Computed values

| formula | system | theory | remark | net spin moment (charge state -2) [μB] | length of the C atom's shortest bond, to H (charge state -2) [Å] | intrinsic atomic orbital (IAO) charge of the C atom (charge state -2) [e] |
|---|---|---|---|---|---|---|
| C interstitial (C_i) near the interface, nitrided SiO2 on 4H-SiC polar faces | 1.2 Å into the amorphous SiO2 from interface 1, the Si face, (0001), of 4H-SiC against nitrided SiO2, bonded to 1 C + 1 H at charge +2, bonded to 1 C + 1 H + 2 Si at charge -2 | hybrid DFT (HSE06) | one site in one model; the defect moves or rebonds away from this site | 0.00 | 1.080 | -0.68 |